{"formula": "pristine Pt(111)", "case": "C atom (in C6H14NSi; bonded to H, N and 2 C; one of 2 alike) of reacted SiH3(NiPr2) (split into C6H14NSi (on Pt) and 3 × H (on Pt)), adsorbate coverage of 0.94 per nm²", "xc": "r2SCAN ΔSCF on r2SCAN+rVV10 geometries", "remark": "not checked against measurements; other products may be lower; a charge-transfer final state, so the main line may lie higher", "core-level C 1s binding-energy shift (relative to C bonded to H, N and 2 C in gaseous SiH3(NiPr2), after adding the adsorbate-free surface's work function) [eV]": 0.06, "final-state (screening) part of the C 1s shift (relative to C bonded to H, N and 2 C in gaseous SiH3(NiPr2), after adding the adsorbate-free surface's work function) [eV]": -1.45}
{"formula": "C", "sg": "Fd-3m", "case": "Fe on C's site, charge 0, atom: C with 3 C at 1.51 Å and 1 Fe at 1.74 Å, 1.7 Å from the defect", "xc": "r2SCAN ΔSCF", "remark": "such values missed their lab check; one k-point can split like atoms by about 0.3 eV", "C 1s binding energy shift with respect to the pristine bulk [eV]": -1.33, "C 1s initial-state CLS vs. defect-free bulk [eV]": -1.04, "final-state relaxation contribution to the C 1s BE shift from the perfect-lattice value [eV]": -0.29}